Q: What does GGA-PBEsol give for a neutral silicon vacancy defect (site 3 of 4) in TiTaSi₄ (space group #38) (30-atom simulation cell, with respect to the elemental phases)?
A: The formation energy E_f is 0.4 eV.

Q: What does GGA-PBEsol give for neutral interstitial indium in In₂AlP₃ (space group #156) (24-atom simulation cell, with respect to the elemental phases)?
A: The formation energy E_f is 3.6 eV.

Task: estimate the DFT-LDA result for neutral interstitial nitrogen in β-germanium nitride (space group #176) (28-atom cell, Ge-rich growth conditions).
Answer: formation energy E_f 5.0 eV

Task: estimate the PET-OMat-S (machine-learned potential) result for neutral antisite gallium on the zirconium sublattice in Zr₂Ga (space group #140) (24-atom cell, Zr-rich growth conditions).
Answer: formation energy E_f 1.9 eV

Task: estimate the r²SCAN result for neutral oxygen at an interstitial site in Cd₂HgZn₂S₅ (space group #160) (30-atom simulation cell, with respect to the elemental phases).
Answer: formation energy E_f 0.0 eV

Q: What does GGA-PBE give for a neutral niobium vacancy defect in ordered Ta₀.₅Nb₀.₅P (space group #44) (36-atom simulation cell, with respect to the elemental phases) (remark: doubtful)?
A: The formation energy E_f is 4.5 eV.

Q: What does GGA-PBE give for neutral antisite palladium on the sulfur sublattice in Pd₄S (tetrapalladium sulfide) (space group #114) (40-atom cell, Pd-rich growth conditions) (remark: doubtful: it includes the strain energy of another functional's geometry)?
A: The formation energy E_f is 2.3 eV.

Q: What does r²SCAN give for a neutral copper vacancy defect (site 2 of 3) in PtCu₃Al₆ (space group #156) (30-atom simulation cell, with respect to the elemental phases)?
A: The formation energy E_f is 0.5 eV.

Q: What does GGA-PBEsol give for a neutral magnesium vacancy in alpha-magnesium (36-atom simulation cell, with respect to the elemental phases)?
A: The formation energy E_f is 0.9 eV.
Experimentally, Mg (hcp, P63/mmc) has a vacancy formation energy of 0.79 eV.

Q: What does MACE-MPA-0 (machine-learned potential) give for neutral antisite nickel on the palladium sublattice in Y₂PdNiBi₂ (space group #160) (24-atom simulation cell, with respect to the elemental phases)?
A: The formation energy E_f is 0.8 eV.

Task: estimate the GGA-PBE result for a neutral germanium vacancy defect (site 2 of 3) in ordered Si₁.₅Ge₁.₅N₄ (space group #6) (28-atom simulation cell, with respect to the elemental phases).
Answer: formation energy E_f 8.9 eV

Task: estimate the MACE-MPA-0 (machine-learned potential) result for a neutral Sr vacancy in BaSr2Ti3O9 (space group P-3m1) (30-atom cell, from the pure elements).
Answer: formation energy E_f 8.1 eV

Task: estimate the MS2 result for neutral antisite silicon on the tin sublattice in ordered Si₀.₅Ge₀.₂₅Sn₀.₂₅ (space group #156) (36-atom simulation cell, with respect to the elemental phases) (remark: doubtful: it includes the strain energy of another functional's geometry).
Answer: formation energy E_f -0.4 eV

Q: What does MACE-MPA-0 (machine-learned potential) give for neutral antisite gallium on the aluminum sublattice (site 1 of 2) in ordered Ga₀.₂Al₀.₈Sb (space group #44) (30-atom simulation cell, with respect to the elemental phases)?
A: The formation energy E_f is 0.0 eV.

Task: estimate the MACE-MPA-0 (machine-learned potential) result for a neutral oxygen vacancy defect (site 1 of 3) in ordered Si₀.₂₅Ge₀.₇₅O₂ (space group #71) (36-atom simulation cell, with respect to the elemental phases).
Answer: formation energy E_f 4.7 eV

Task: estimate the PET-OMat-S+D3(BJ) (machine-learned potential) result for neutral antisite sulfur on the selenium sublattice (site 2 of 3) in Mo₃WS₅Se₃ (space group #156) (36-atom simulation cell, with respect to the elemental phases).
Answer: formation energy E_f -0.5 eV

Task: estimate the GGA-PBEsol result for a neutral hafnium vacancy defect in HfMoN₂ (space group #156) (36-atom simulation cell, with respect to the elemental phases).
Answer: formation energy E_f 0.4 eV

Task: estimate the TPSS result for a neutral iridium vacancy defect (site 1 of 2) in WIr₃O₈ (space group #71) (24-atom simulation cell, with respect to the elemental phases) (remark: doubtful: it includes the strain energy of another functional's geometry).
Answer: formation energy E_f 1.5 eV

Task: estimate the PET-OMat-S (machine-learned potential) result for a neutral Co vacancy (next to 4 Co, 4 Fe and 4 Pt) in Fe2Pt3Co3 (space group P-4m2) (32-atom cell, from the pure elements).
Answer: formation energy E_f 1.8 eV

Task: estimate the vdW-DF-cx result for a neutral Al vacancy in In2AlP2As (space group Imm2) (30-atom cell, from the pure elements) (remark: doubtful: it includes the strain energy of another functional's geometry).
Answer: formation energy E_f 4.2 eV

Q: What does GGA-PBEsol give for neutral copper at an interstitial site in Ge₂BiSb₃Te₈ (space group #6) (28-atom simulation cell, with respect to the elemental phases)?
A: The formation energy E_f is 0.5 eV.

Task: estimate the GGA-PBEsol result for neutral antisite cobalt on the titanium sublattice in TiCo₂Al (space group #123) (32-atom simulation cell, with respect to the elemental phases).
Answer: formation energy E_f 1.4 eV

Q: What does PET-OMat-S+D3(BJ) (machine-learned potential) give for neutral interstitial nitrogen in ZnGeN₂ (zinc germanium nitride) (space group #156) (36-atom simulation cell, with respect to the elemental phases)?
A: The formation energy E_f is 3.2 eV.

Q: What does PET-OMat-S (machine-learned potential) give for a neutral selenium vacancy defect in 2H-zinc selenide (36-atom cell, Se-rich growth conditions)?
A: The formation energy E_f is 3.5 eV.

Task: estimate the DFT-LDA result for neutral nitrogen at an interstitial site in RuPt (space group #187) (36-atom cell, Pt-rich growth conditions) (remark: doubtful: it includes the strain energy of another functional's geometry).
Answer: formation energy E_f -0.3 eV

Q: What does DFT-LDA give for a neutral molybdenum vacancy defect (site 3 of 3) in WMo₃S₄Te₄ (space group #6) (24-atom simulation cell, with respect to the elemental phases) (remark: doubtful: it includes the strain energy of another functional's geometry)?
A: The formation energy E_f is 4.4 eV.

Task: estimate the GGA-PBEsol result for neutral interstitial sulfur in Cd₃Hg₃SSe₅ (space group #156) (36-atom simulation cell, with respect to the elemental phases).
Answer: formation energy E_f 1.2 eV

Q: What does GGA-PBE give for a neutral silicon vacancy defect in willemite-II silicon nitride (28-atom cell, Si-rich growth conditions)?
A: The formation energy E_f is 10.1 eV.

Task: estimate the PET-OMat-S (machine-learned potential) result for a neutral P vacancy (site 5 of 6) in GaAl5P6 (space group Cm) (36-atom cell, from the pure elements).
Answer: formation energy E_f 3.6 eV

Q: What does GGA-PBE give for a neutral titanium vacancy defect in δ-titanium hydride (48-atom cell, H-rich growth conditions) (remark: doubtful: it includes the strain energy of another functional's geometry)?
A: The formation energy E_f is 0.6 eV.

Task: estimate the PET-OMat-S (machine-learned potential) result for a neutral tungsten vacancy defect in ordered W₀.₅Mo₀.₅Si₂ (space group #12) (36-atom simulation cell, with respect to the elemental phases).
Answer: formation energy E_f 3.5 eV

Q: What does GGA-PBEsol give for neutral nitrogen at an interstitial site in YB₆ (yttrium hexaboride) (space group #221) (28-atom cell, Y-rich growth conditions)?
A: The formation energy E_f is 1.1 eV.